| crystal | symmetry | functional | shear modulus [GPa] | Young's modulus [GPa] |
|---|---|---|---|---|
| Cs-Pt-In compound Cs2Pt2In | Immm, orthorhombic | r²SCAN+rVV10 | 17 | 45 |
| calcium titanium oxide Ca2TiO4 | Fd-3m, cubic | r²SCAN | 64 | 166 |
| Ag3PTe4 | Pmn2_1, orthorhombic | r²SCAN+rVV10 | 12 | 33 |
| Ag6BiO8(CO3) | Imm2, orthorhombic | r²SCAN+rVV10 | 30 | 83 |
| Pt-Ag-Au compound Pt2AgAu3 | Cmcm, orthorhombic | r²SCAN+rVV10 | 41 | 114 |
| Ta-Pt-Zn compound TaPt5Zn | P4/mmm, tetragonal | r²SCAN | 99 | 257 |
| Ni2GeSi | P21/c | r²SCAN | 76 | 198 |
| PaV2Si2C | P4/mmm | r²SCAN | 134 | 327 |
| Li2Cu2Mg2PH4Br9 | P1 | r²SCAN | 5 | 14 |
| magnesium antimonide Mg13Sb9 | R-3m, rhombohedral | r²SCAN+rVV10 | 10 | 27 |
| erbium nickel germanide ErNiGe3 | Cmmm, orthorhombic | r²SCAN | 65 | 164 |
| Ba6Sr4La2Cu3O6N6 | Immm, orthorhombic | GGA-PBEsol | 36 | 94 |
| Hf2ZrTi2Os5Ir5Al5 | I-4m2, tetragonal | r²SCAN | 141 | 356 |
| Li-Dy-Al compound Li4DyAl8 | I4/mmm, tetragonal | r²SCAN | 46 | 112 |
| Mn-Al compound Mn2Al3 | P4_132, cubic | r²SCAN | 62 | 149 |
| La12OCl34 | Pm, monoclinic | r²SCAN | 16 | 42 |